DFT results

bare In0.5Ga0.5As(110), C atom (bonded to H, N and C; one of 2 alike) of intact adsorbed pyridine, coverage 0.69 per nm² by r²SCAN ΔSCF on r²SCAN+rVV10 geometries (remark: its lab check passed, but had no case like this; the alloy is an ordered stand-in; less sure, as electrons probably drifted into a level that the hole pulls down) → E_B(C 1s) (adsorbate-free surface E_vac = 0, calibrated to one experimental line) 290.89 eV